ordered Ga0.5Al0.5Sb (#115), Sn_Ga (site 1 of 2), 1 of 6 replaced by r2SCAN meta-GGA => lattice constant a 4.390 Å, lattice constant c 18.64 Å, mean distance from the doped site to its 4 nearest neighbours 2.864 Å, change in volume per atom 2.658 %